bare Ru(0001), reaction [C4H7O2]* + Hf(NMe2)4 → NMe2* + [C4H7O2]Hf(NMe2)3* (Hf(NMe2)4 = tetrakis(dimethylamido)hafnium) at a full inhibitor layer of butanoic acid (bound by nPrCOOH → C4H7O2* + ½ H2; 6.3 per nm²), less one molecule per cell,, 1.57 nm² cell, gas at 10 Pa / transition-state theory on optB88-vdW//r2SCAN+rVV10 (remark: not checked against measurements; from a constrained structure, not a true saddle; the final products' energy is unknown; with estimated vibrations) / log10 of the net rate per site in s⁻¹, ignoring competing reactions (150 °C): -68.4 / log10 of the net rate per site in s⁻¹, ignoring competing reactions (250 °C): -56.6 / log10 of the net rate per site in s⁻¹, ignoring competing reactions (350 °C): -48.6
clean (100)-oriented TiN surface, reaction RuO4 → RuO3* + O* at a full inhibitor layer of 1,3-dimethylimidazol-2-ylidene (bound by IMe → C5H7N2* + ½ H2; 3.4 per nm²), 1.78 nm² supercell, gas pressure 10 Pa / transition-state theory on optB88-vdW//r2SCAN+rVV10 (remark: not checked against measurements; from a constrained structure, not a true saddle; its electronic state is in doubt; other bonds change too; with estimated vibrations) / log10 of the net rate per site in s⁻¹, ignoring competing reactions (150 °C): 4.3 / log10 of the net rate per site in s⁻¹, ignoring competing reactions (250 °C): 4.3 / log10 of the net rate per site in s⁻¹, ignoring competing reactions (350 °C): 4.2
amorphous Al2O3 surface bearing 7.2 OH groups per nm², reaction SiMe2(NMe2)2 → SiMe2(NMe2)* + NMe2* (SiMe2(NMe2)2 = bis(dimethylamino)dimethylsilane), 1.11 nm² supercell, gas pressure 10 Pa / transition-state theory on optB88-vdW//r2SCAN+rVV10 (remark: r2SCAN+rVV10 missed its lab check on sticking probabilities; a product has no bond to the surface, and might desorb; one patch of a glass that a learned potential made; other bonds change too; the product can fall back, so it assumes a further step that takes 1 s; the saddle covers only part of the step; the slab has a lower form; with estimated vibrations) / log10 of the net rate per site in s⁻¹, ignoring competing reactions (150 °C): -9.4 / log10 of the net rate per site in s⁻¹, ignoring competing reactions (250 °C): -8.3 / log10 of the net rate per site in s⁻¹, ignoring competing reactions (350 °C): -7.8 / log10 of the net rate per site in s⁻¹, ignoring competing reactions (450 °C): -7.8
amorphous SiO2 with 4.1 OH per nm², reaction O-H* + HfCp2Cl2 → O-Hf(C5H5)Cl2* + CpH (HfCp2Cl2 = dichlorobis(cyclopentadienyl)hafnium) at a full inhibitor layer of (dimethylamino)trimethylsilane (bound by SiMe3(NMe2) + H* → SiC3H9* + C2H7N; 2.8 per nm²), 1.45 nm² cell, gas at 10 Pa / transition-state theory on optB88-vdW//r2SCAN+rVV10 (remark: not checked against measurements; a higher saddle may lie on the way; a spectator ligand has slipped on or left its metal; one patch of a glass that a learned potential made; the slab has a lower form; with estimated vibrations) / log10 of the net rate per site in s⁻¹, ignoring competing reactions (150 °C): -38.4 / log10 of the net rate per site in s⁻¹, ignoring competing reactions (250 °C): -31.7 / log10 of the net rate per site in s⁻¹, ignoring competing reactions (350 °C): -27.1
bare Mo(110) surface, reaction Hf(NMe2)4 → C8H23HfN4* + H* (by C-H scission; Hf(NMe2)4 = tetrakis(dimethylamido)hafnium) at a full inhibitor layer of acetylacetone (enol) (bound by Hacac → C5H7O2* + ½ H2; 3.3 per nm²), less one molecule per cell,, 1.54 nm² supercell, gas pressure 10 Pa / transition-state theory on rev-vdW-DF2//r2SCAN+rVV10 (remark: not checked against measurements; assumes that the H is carried off; from a constrained structure, not a true saddle; with estimated vibrations) / log10 of the net rate per site in s⁻¹, ignoring competing reactions (150 °C): -7.2 / log10 of the net rate per site in s⁻¹, ignoring competing reactions (250 °C): -7.0 / log10 of the net rate per site in s⁻¹, ignoring competing reactions (350 °C): -6.8
monoclinic HfO2(001) (aminated, bridging NH2: 3.8 nm⁻², bridging OH: 3.8 nm⁻²), reaction NH2* + aniline → NHPh* + NH3, 1.06 nm² supercell, gas pressure 10 Pa / transition-state theory on rev-vdW-DF2//r2SCAN+rVV10 (remark: this method missed its lab check on sticking probabilities; the slab has a lower form) / log10 of the net rate per site in s⁻¹, ignoring competing reactions (150 °C): -0.8 / log10 of the net rate per site in s⁻¹, ignoring competing reactions (250 °C): -0.8 / log10 of the net rate per site in s⁻¹, ignoring competing reactions (350 °C): -0.7 / log10 of the net rate per site in s⁻¹, ignoring competing reactions (450 °C): -0.7
bare Co(0001) surface, reaction MoO2Cl2 → MoOCl2* + O* at a full inhibitor layer of ethanol (bound by EtOH → C2H5O* + ½ H2; 5.4 per nm²), less one molecule per cell,, 1.47 nm² supercell, gas pressure 10 Pa / transition-state theory on optB88-vdW//r2SCAN+rVV10 (remark: not checked against measurements; its electronic state is in doubt; no saddle was found; the product can fall back, so it assumes a further step that takes 1 s; the products lie above the transition state; the reference layer relaxed to a lower form; with estimated vibrations) / log10 of the net rate per site in s⁻¹, ignoring competing reactions (250 °C): -11.8 / log10 of the net rate per site in s⁻¹, ignoring competing reactions (400 °C): -9.2 / log10 of the net rate per site in s⁻¹, ignoring competing reactions (550 °C): -8.8
bare Cu(111) surface, reaction [C8H20NSi]* + HfCl4 → Cl* + [C8H20NSi]HfCl3* at a full inhibitor layer of butyl(dimethylamino)dimethylsilane (bound by SiMe2(nBu)(NMe2) → SiC8H20N* + ½ H2; 1.3 per nm²), 1.48 nm² supercell, gas pressure 10 Pa / transition-state theory on optB88-vdW//r2SCAN+rVV10 (remark: not checked against measurements; the product can fall back, so it assumes a further step that takes 1 s; with estimated vibrations) / log10 of the net rate per site in s⁻¹, ignoring competing reactions (150 °C): -15.8 / log10 of the net rate per site in s⁻¹, ignoring competing reactions (250 °C): -15.1 / log10 of the net rate per site in s⁻¹, ignoring competing reactions (350 °C): -14.6
amorphous Si3N4 surface with 4.3 NH2 nm⁻² and 4.3 NH nm⁻², reaction [C4H10O3Si]H* + RuO4 → [C4H10O3Si]ORuO2(OH)* at a full inhibitor layer of butyltrihydroxysilane (bound by Si(nBu)(OH)3 + NH2* → SiC4H11O3* + NH3; 3.4 per nm²), 1.16 nm² supercell, gas pressure 10 Pa / transition-state theory on r2SCAN+rVV10 (remark: not checked against measurements; its edge-sharing tetrahedra may be unusually reactive; one patch of a glass that a learned potential made; the slab has a lower form; with estimated vibrations) / log10 of the net rate per site in s⁻¹, ignoring competing reactions (150 °C): -4.0 / log10 of the net rate per site in s⁻¹, ignoring competing reactions (250 °C): -3.2 / log10 of the net rate per site in s⁻¹, ignoring competing reactions (350 °C): -2.6
Si0.5Ge0.5(100), with OH on each dimer's Si and H on its Ge, on alternate sides of the row, reaction O-H* + SiMe3(NMe2) → O-SiMe3* + HNMe2 (SiMe3(NMe2) = (dimethylamino)trimethylsilane), 1.22 nm² supercell, gas pressure 10 Pa / transition-state theory on HSE06-D3(BJ)//r2SCAN+rVV10 (remark: r2SCAN+rVV10 missed its lab check on sticking probabilities; one random arrangement of the alloy) / log10 of the net rate per site in s⁻¹, ignoring competing reactions (150 °C): 0.6 / log10 of the net rate per site in s⁻¹, ignoring competing reactions (250 °C): 0.0 / log10 of the net rate per site in s⁻¹, ignoring competing reactions (350 °C): -0.3 / log10 of the net rate per site in s⁻¹, ignoring competing reactions (450 °C): -0.6
amorphous Ta2O5 surface bearing 4.7 OH groups per nm², reaction HfCp(OMe)3 → Hf(C5H5)(OMe)2* + OMe* (HfCp(OMe)3 = (cyclopentadienyl)trimethoxohafnium), 1.27 nm² supercell, gas pressure 10 Pa / transition-state theory on rev-vdW-DF2//r2SCAN+rVV10 (remark: this method missed its lab check on sticking probabilities; crowded by its periodic images; includes a rearrangement of the surface; one patch of a glass that a learned potential made; the product can fall back, so it assumes a further step that takes 1 s; the saddle may be that of another motion; the slab has a lower form; with estimated vibrations) / log10 of the net rate per site in s⁻¹, ignoring competing reactions (150 °C): 2.1 / log10 of the net rate per site in s⁻¹, ignoring competing reactions (250 °C): -1.9 / log10 of the net rate per site in s⁻¹, ignoring competing reactions (350 °C): -4.7 / log10 of the net rate per site in s⁻¹, ignoring competing reactions (450 °C): -6.8
amorphous InGaZnO4 surface bearing 6.9 OH groups per nm², reaction O-[C3H9Si]* + MoO2Cl2 → O-MoO2Cl* + [C3H9Si]Cl at a full inhibitor layer of (dimethylamino)trimethylsilane (bound by SiMe3(NMe2) + H* → SiC3H9* + C2H7N; 3.4 per nm²), 1.16 nm² supercell, gas pressure 10 Pa / transition-state theory on r2SCAN+rVV10 (remark: not checked against measurements; one patch of a glass that a learned potential made; the slab has a lower form; with estimated vibrations) / log10 of the net rate per site in s⁻¹, ignoring competing reactions (250 °C): -19.6 / log10 of the net rate per site in s⁻¹, ignoring competing reactions (400 °C): -15.8 / log10 of the net rate per site in s⁻¹, ignoring competing reactions (550 °C): -13.3
bare Ir(111) surface, reaction Ru(tmm)(CO)3 → C7H5O3Ru* + H* (by C-H scission; Ru(tmm)(CO)3 = tricarbonyl(trimethylenemethane)ruthenium), 1.02 nm² supercell, gas pressure 10 Pa / transition-state theory on rev-vdW-DF2//r2SCAN+rVV10 (remark: this method missed its lab check on sticking probabilities; assumes that the H is carried off; the adsorbed molecule has a nearly broken bond; with estimated vibrations) / log10 of the net rate per site in s⁻¹, ignoring competing reactions (150 °C): 4.2 / log10 of the net rate per site in s⁻¹, ignoring competing reactions (250 °C): 4.2 / log10 of the net rate per site in s⁻¹, ignoring competing reactions (350 °C): 4.1 / log10 of the net rate per site in s⁻¹, ignoring competing reactions (450 °C): 4.1
bare W(110) surface, reaction [C2H5O]* + HfCp(NMe2)3 → NMe2* + [C2H5O]Hf(C5H5)(NMe2)2 (HfCp(NMe2)3 = (cyclopentadienyl)tris(dimethylamido)hafnium) at a full inhibitor layer of ethanol (bound by EtOH → C2H5O* + ½ H2; 6.7 per nm²), less one molecule per cell,, 1.48 nm² supercell, gas pressure 10 Pa / transition-state theory on rev-vdW-DF2//r2SCAN+rVV10 (remark: not checked against measurements; a structure isn't fully relaxed; from a constrained structure, not a true saddle; its electronic state is in doubt; the final products' energy is unknown; the reference layer relaxed to a lower form; with estimated vibrations) / log10 of the net rate per site in s⁻¹, ignoring competing reactions (150 °C): -48.4 / log10 of the net rate per site in s⁻¹, ignoring competing reactions (250 °C): -40.5 / log10 of the net rate per site in s⁻¹, ignoring competing reactions (350 °C): -35.1
Si(100)-(2×1), with one H on each dimer atom, reaction Si2H6 → SiH2(SiH3)* + H* (opening one of the surface's Si-Si bonds), 1.18 nm² cell, gas at 10 Pa / transition-state theory on ωB97M-V//r2SCAN+rVV10 (remark: r2SCAN+rVV10 missed its lab check on sticking probabilities; with estimated vibrations) / log10 of the net rate per site in s⁻¹, ignoring competing reactions (150 °C): -22.1 / log10 of the net rate per site in s⁻¹, ignoring competing reactions (250 °C): -17.6 / log10 of the net rate per site in s⁻¹, ignoring competing reactions (350 °C): -14.5 / log10 of the net rate per site in s⁻¹, ignoring competing reactions (450 °C): -12.3
hydroxylated m-ZrO2(-111) surface (4.5 bridging OH/nm²), reaction O-H* + Ru(PhEt)(Et-chd) → O-Ru(PhEt)(Et-chd·H)* (Ru(PhEt)(Et-chd) = (1-ethyl-1,4-cyclohexadiene)(ethylbenzene)ruthenium), 1.33 nm² supercell, gas pressure 10 Pa / transition-state theory on ωB97M-V//r2SCAN+rVV10 (remark: r2SCAN+rVV10 missed its lab check on sticking probabilities; a lower path may exist; the product can fall back, so it assumes a further step that takes 1 s; with estimated vibrations) / log10 of the net rate per site in s⁻¹, ignoring competing reactions (150 °C): -12.3 / log10 of the net rate per site in s⁻¹, ignoring competing reactions (250 °C): -12.8 / log10 of the net rate per site in s⁻¹, ignoring competing reactions (350 °C): -13.2 / log10 of the net rate per site in s⁻¹, ignoring competing reactions (450 °C): -13.5
amorphous TiO2 with 4.1 OH per nm², reaction Ru(tmm)(CO)3 → Ru(tmm)(CO)2* + CO (Ru(tmm)(CO)3 = tricarbonyl(trimethylenemethane)ruthenium) at a full inhibitor layer of trimethoxy(propyl)silane (bound by Si(nPr)(OMe)3 + H* → SiC5H13O2* + CH4O; 2.0 per nm²), less one molecule per cell,, 1.46 nm² cell, gas at 10 Pa / transition-state theory on rev-vdW-DF2//r2SCAN+rVV10 (remark: not checked against measurements; an unconfirmed saddle; one patch of a glass that a learned potential made; with estimated vibrations) / log10 of the net rate per site in s⁻¹, ignoring competing reactions (150 °C): -17.7 / log10 of the net rate per site in s⁻¹, ignoring competing reactions (250 °C): -14.5 / log10 of the net rate per site in s⁻¹, ignoring competing reactions (350 °C): -12.3